Crystal	Space group	Theory	Heat of formation [eV/atom]
NbFr2Br5Cl	I4mm	r2SCAN+rVV10	-1.64
Ba3CdIrO6	R-3c	r2SCAN	-2.16
PtCoSi4	P4/mmm	r2SCAN	-0.44
SnGa2BaSe6	C2/c	r2SCAN+rVV10	-0.93
SnInPt2Sr	P21/m	r2SCAN	-0.85
BiSnSc4O	Cmcm	r2SCAN	-1.39
Y2Ca	P-3m1	r2SCAN	0.07
SnBaTe2F	P4/nmm	r2SCAN+rVV10	-1.77
Sn4SrTe6	P1	r2SCAN+rVV10	-0.48
Ga3Pt4TiCa2	P-4m2	r2SCAN	-0.95
Rb3Tm2SbTe6	C2/m	r2SCAN+rVV10	-1.28
MnCdRbCl5	C2/c	r2SCAN+U+rVV10	-1.66
Np2O2Cl4F	Cmmm	r2SCAN	-2.65
Zr2TiN	Immm	r2SCAN	-1.04
CuRuY2	Fm-3m	r2SCAN	-0.31
C6H5BF2O2	P21/c	r2SCAN+rVV10	-0.72